DFT results

compound & case & theory & ¹³C Fermi contact term a [MHz] & axial component b of the carbon-13 hyperfine tensor (A∥ = a + 2b) [MHz] & N↑ − N↓ in the atom's Voronoi cell [electrons] & s-orbital spin population in the atom's PAW sphere [electrons] & l = 1 component of the spin population in the atom's PAW sphere [electrons] \\
\hline
cubic diamond (carbon) & Se on a lattice site (Se$_{\mathrm{C}}$), charge +1, spin 1/2, about Cs symmetry, nucleus: C with 3 C at 1.50 to 1.53 Å and 1 Se at 1.79 Å, 1.79 Å from the atom with the most spin & DFT-HSE06 & 68.1 & 11.9 & 0.104 & 0.010 & 0.060 \\
3C-silicon carbide & Be-for-Si substitution (Be$_{\mathrm{Si}}$), 3C polytype, charge 0, spin 1, about C2v symmetry, nucleus: C with 4 Si at 1.89 to 1.90 Å, 3.0 Å from the atom with the most spin, mean of 4 alike & DFT-HSE06 & 4.98 & 2.68 & 0.047 & 0.002 & 0.029 \\